Calculated properties

* F-43m GaAs(110) on I4/mmm Bi2O2Te(103): r2SCAN+rVV10 work of interfacial separation 0.651 J m-2, minimum atom–atom distance between film and substrate 1.93 Å, interface dipole 0.440 eV
* P63/mmc ZrNi3(10-10) on Pm-3m Sr3SnO(110): r2SCAN+rVV10 work of interfacial separation 1.41 J m-2, minimum atom–atom distance between film and substrate 2.84 Å, contact potential across the interface 2.05 eV